Simulation summary

| Compound | Space group | System | Method | Result |
|---|---|---|---|---|
| AgCd₂GaTe₄ (silver cadmium gallium telluride) | Pm, monoclinic | - | PET-MAD-S 1.6 (machine-learned potential) | G_Hill 11.11 GPa; Young's modulus (Voigt–Reuss–Hill average) 30.47 GPa; Poisson's ratio (Voigt–Reuss–Hill average) 0.371; longitudinal sound velocity vl (polycrystalline) 3.086 km/s; S-wave velocity of the polycrystalline material 1.398 km/s; Debye temperature from elastic constants 145.8 K |
| Ga₃PAs₂ | C222, orthorhombic | neutral P vacancy, 24-atom supercell, referenced to the pure elements | GGA-PBEsol | defect formation energy 3.18 eV |